Calculated properties

formula & system & functional & remark & calculated doping-induced band gap change between the host-like band edges [eV] \\
\hline
In2O3 (Ia-3) with Al on 6.25% of the In sites (1.9×10²¹ cm⁻³) & periodic array of neutral dopants, site beside 6 O, at the undoped r2SCAN lattice, site symmetry -3, no spin-orbit coupling & TASK on r²SCAN geometries & the same calculation in HSE06 missed its lab check; another form is close in energy, and other methods may prefer it; other states lie between the host-like edges & 0.014 \\
β-Ga2O3 (C2/m) with Zr on 4.17% of the Ga sites (1.6×10²¹ cm⁻³) & periodic array of neutral dopants, site beside 6 O, at the undoped r2SCAN lattice, site symmetry m, no spin-orbit coupling & DFT (r2SCAN) & the same calculation in HSE06 missed its lab check & 0.132 \\
C2/m β-Ga2O3 with 8.33% Al-for-Ga substitution (3.2×10²¹ dopants per cm³) & periodic array of neutral dopants, site beside 6 O, at the undoped r2SCAN lattice, site symmetry m, no spin-orbit coupling & TASK on r²SCAN geometries & the same calculation in HSE06 missed its lab check; another form is close in energy, and other methods may prefer it & 0.064 \\
F-43m SiGe host with tin incorporated at 1.56% of the germanium lattice positions (3.7×10²⁰ cm⁻³) & ordered alloy, periodic array of neutral dopants, at the undoped r2SCAN lattice, no spin-orbit coupling & TASK on r²SCAN geometries & the same calculation in HSE06 missed its lab check & -0.015 \\
Ge-substituted GaN (P63mc, Ga-site dopant fraction 2.78%, dopant concentration 1.2×10²¹ cm⁻³) & periodic array of neutral dopants, at the undoped r2SCAN lattice, no spin-orbit coupling & DFT (r2SCAN) & the same calculation in HSE06 missed its lab check & -0.069 \\
heavily doped InGaZnO4 (R3m) in which 3.1×10²¹ aluminum atoms per cm³ replace 25% of the indium atoms & crystal with Ga and Zn in separate layers, periodic array of neutral dopants, at the undoped r2SCAN lattice, no spin-orbit coupling & LAK on r²SCAN geometries & the same calculation in HSE06 missed its lab check & 0.025 \\
F-43m GaAs host with tin incorporated at 3.12% of the gallium lattice positions (6.9×10²⁰ cm⁻³) & periodic array of neutral dopants, at the undoped r2SCAN lattice, no spin-orbit coupling & LAK on r²SCAN geometries & the same calculation in HSE06 missed its lab check & -0.053 \\
InAs (F-43m) with Bi on 6.25% of the As sites (1.1×10²¹ cm⁻³) & periodic array of neutral dopants, at the undoped r2SCAN+rVV10 lattice, no spin-orbit coupling & TASK on r²SCAN geometries & the same calculation in HSE06 missed its lab check & -0.094 \\
2H-MoSe2 (space group P63/mmc) doped with 2.0×10²¹ cm⁻³ niobium occupying 12.5% of the molybdenum sites & bulk layered crystal, periodic array of neutral dopants, at the undoped r2SCAN+rVV10 lattice, no spin-orbit coupling & LAK on r²SCAN+rVV10 geometries & the same calculation in HSE06 missed its lab check & -0.093 \\
ZnO:Sn (P6₃mc) with [Sn] = 5.9×10²⁰ cm⁻³ (1.39% of Zn sites) & periodic array of neutral dopants, at the undoped r2SCAN lattice, no spin-orbit coupling & DFT (r2SCAN) & not checked against measurements; its carriers just fill a band of the ordered array, and might be free in a random alloy & -0.233 \\
F-43m SiGe host with indium incorporated at 1.56% of the germanium lattice positions (3.7×10²⁰ cm⁻³) & ordered alloy, periodic array of neutral dopants, at the undoped r2SCAN lattice, no spin-orbit coupling & TASK on r²SCAN geometries & the same calculation in HSE06 missed its lab check & -0.089 \\
F-43m InAs host with tellurium incorporated at 3.7% of the arsenic lattice positions (6.6×10²⁰ cm⁻³) & periodic array of neutral dopants, at the undoped r2SCAN+rVV10 lattice, no spin-orbit coupling & DFT (r2SCAN) & the same calculation in HSE06 missed its lab check & 0.038 \\